First-principles data

Within Boltzmann equation in r2SCAN, with N's mass set to 28, ZnIn₂GeN₄ (space group #31) (temperature: 300, mass of: N, mass: 28.0) is found to have a κ_l,avg (300 K, BTE, r2SCAN, mass of one element modified) of 27.12 W/(m K), a largest eigenvalue of κ_lat (r2SCAN, phonon BTE, T = 300 K, one element's mass altered) of 29.65 W/(m K), a lowest directional κ_L at room temperature (r2SCAN, phonon BTE, mass of one element altered) of 25.41 W/(m K), a r2SCAN-BTE phonon thermal conductivity anisotropy factor (highest/lowest direction) at room temperature after changing the atomic mass of one element of 1.17, an isotopically pure average lattice thermal conductivity at room temperature (r2SCAN, BTE, one element's mass changed) of 27.55 W/(m K) and a mean fractional linewidth ⟨Γ/ω⟩ at room temperature from the phonon BTE (r2SCAN, one element assigned a different mass) of 0.71 %.

Within Boltzmann equation in r2SCAN+rVV10, with Hg's mass set to 112.4, the mercury cadmium selenide HgCd₂Se₃ (space group #9) (temperature: 300, mass of: Hg, mass: 112.4) is found to have a κ_l,avg (300 K, BTE, r2SCAN, mass of one element modified) of 1.15 W/(m K), a largest eigenvalue of κ_lat (r2SCAN, phonon BTE, T = 300 K, one element's mass altered) of 1.23 W/(m K), a lowest directional κ_L at room temperature (r2SCAN, phonon BTE, mass of one element altered) of 1.08 W/(m K), a r2SCAN-BTE phonon thermal conductivity anisotropy factor (highest/lowest direction) at room temperature after changing the atomic mass of one element of 1.14, an isotopically pure average lattice thermal conductivity at room temperature (r2SCAN, BTE, one element's mass changed) of 1.15 W/(m K) and a mean fractional linewidth ⟨Γ/ω⟩ at room temperature from the phonon BTE (r2SCAN, one element assigned a different mass) of 5.42 %.

Within Boltzmann equation in r2SCAN, with Ge's mass set to 28, GeMoO₄ (space group #109) (temperature: 300, mass of: Ge, mass: 28.0) (remark: without scattering by electrons or spins) is found to have a κ_l,avg (300 K, BTE, r2SCAN, mass of one element modified) of 21.24 W/(m K), a largest eigenvalue of κ_lat (r2SCAN, phonon BTE, T = 300 K, one element's mass altered) of 24.88 W/(m K), a lowest directional κ_L at room temperature (r2SCAN, phonon BTE, mass of one element altered) of 19.42 W/(m K), a r2SCAN-BTE phonon thermal conductivity anisotropy factor (highest/lowest direction) at room temperature after changing the atomic mass of one element of 1.28, an isotopically pure average lattice thermal conductivity at room temperature (r2SCAN, BTE, one element's mass changed) of 22.10 W/(m K) and a lattice thermal conductivity along the a axis at room temperature from the Boltzmann transport equation in r2SCAN with the atomic mass of one element changed of 19.42 W/(m K).

the silver zinc gallium selenide AgZn₂GaSe₄ (space group #121) (temperature: 300, mass of: Ag, mass: 63.5) was studied in Boltzmann equation in r2SCAN, with Ag's mass set to 63.5, where its κ_l,avg (300 K, BTE, r2SCAN, mass of one element modified) equals 3.96 W/(m K), its largest eigenvalue of κ_lat (r2SCAN, phonon BTE, T = 300 K, one element's mass altered) equals 4.03 W/(m K), its lowest directional κ_L at room temperature (r2SCAN, phonon BTE, mass of one element altered) equals 3.82 W/(m K), its r2SCAN-BTE phonon thermal conductivity anisotropy factor (highest/lowest direction) at room temperature after changing the atomic mass of one element equals 1.05, its isotopically pure average lattice thermal conductivity at room temperature (r2SCAN, BTE, one element's mass changed) equals 4.00 W/(m K) and its mean fractional linewidth ⟨Γ/ω⟩ at room temperature from the phonon BTE (r2SCAN, one element assigned a different mass) equals 1.95 %.

Within Boltzmann equation in r2SCAN+D4, with Si's mass set to 72.6, SiSe (space group Pnma) (temperature: 300, mass of: Si, mass: 72.6) is found to have a κ_l,avg (300 K, BTE, r2SCAN, mass of one element modified) of 2.61 W/(m K), a largest eigenvalue of κ_lat (r2SCAN, phonon BTE, T = 300 K, one element's mass altered) of 5.32 W/(m K), a lowest directional κ_L at room temperature (r2SCAN, phonon BTE, mass of one element altered) of 0.74 W/(m K), a r2SCAN-BTE phonon thermal conductivity anisotropy factor (highest/lowest direction) at room temperature after changing the atomic mass of one element of 7.20, an isotopically pure average lattice thermal conductivity at room temperature (r2SCAN, BTE, one element's mass changed) of 2.66 W/(m K) and a mean fractional linewidth ⟨Γ/ω⟩ at room temperature from the phonon BTE (r2SCAN, one element assigned a different mass) of 1.70 %.

Mg2HgSe3 (space group Cc) (temperature: 300, mass of: Hg, mass: 24.3) was studied in Boltzmann equation in r2SCAN, with Hg's mass set to 24.3, where its κ_l,avg (300 K, BTE, r2SCAN, mass of one element modified) equals 4.60 W/(m K), its largest eigenvalue of κ_lat (r2SCAN, phonon BTE, T = 300 K, one element's mass altered) equals 4.88 W/(m K), its lowest directional κ_L at room temperature (r2SCAN, phonon BTE, mass of one element altered) equals 4.44 W/(m K), its r2SCAN-BTE phonon thermal conductivity anisotropy factor (highest/lowest direction) at room temperature after changing the atomic mass of one element equals 1.10, its isotopically pure average lattice thermal conductivity at room temperature (r2SCAN, BTE, one element's mass changed) equals 4.66 W/(m K) and its mean fractional linewidth ⟨Γ/ω⟩ at room temperature from the phonon BTE (r2SCAN, one element assigned a different mass) equals 2.53 %.